First-principles data

Ta₃Nb₄ (space group No. 139), +1.5% equibiaxial strain in (110) by r2SCAN+D3(BJ) → D(E) averaged from about 0.2 eV below to about 0.2 eV above E_F 1.409 states/eV per atom, energy relative to the unstrained structure 4.009 meV atom⁻¹, mean in-plane normal stress in the tension-positive convention 2.391 GPa
ReSeTe (space group No. 156), in the unit cell of CrSeTe by rVV10+SOC → magnetic moment per atom 0.3 μB/atom
Li2Ga2SeTe3 (space group C2) by r2SCAN+D3(BJ)+SOC → V/N 28 Å³/atom
In3NP2 (space group Imm2) by DFT (PBEsol) → V/N 22 Å³/atom
LuRuSn (space group No. 129) by HSE12s → D(E) averaged from about 0.2 eV below to about 0.2 eV above E_F 0.491 states/eV per atom
Li2Zn2AsP (space group Cm) by MACE-MPA-0+D3(BJ) (machine-learned potential) → shear modulus (VRH average) 31.81 GPa, aggregate Young's modulus Y (VRH) 83.49 GPa, largest normal-mode wavenumber at the simulation cell's Brillouin-zone center 352.8 cm^-1, mixing energy relative to LiZnAs and LiZnP in the P63mc structure 2.307 meV atom⁻¹, Poisson's ratio (Voigt–Reuss–Hill average) 0.312, longitudinal wave speed c_L in a polycrystal 5.097 km/s
RbFeS₂ (space group No. 15) by hybrid DFT (HSE06) → formation energy from the elements -1.1 eV/atom
AgInSTe (space group No. 9) by DFT (PBEsol) → V/N 28 Å³/atom